Computed values

Ta2CS in R-3m, -1.2% biaxial strain in the (10-10) plane by GGA-PBEsol => ε⊥ (normal to the (101̄0) plane) 0.949 %
norsethite BaMgC₂O₆ in R3̄m, rhombohedral, (101̄0) in-plane biaxial strain of +0.75% by GGA-PBE => ε⊥ (normal to the (101̄0) plane) -0.427 %
Mg4ZnO5 in R-3m, -3% biaxial strain in the (10-10) plane by GGA-PBE => ε⊥ (normal to the (101̄0) plane) 1.691 %
Ni₄AgCuSn₂ in R3̄m, rhombohedral, (101̄0) in-plane biaxial strain of +1.5% by GGA-PBE => ε⊥ (normal to the (101̄0) plane) -1.862 %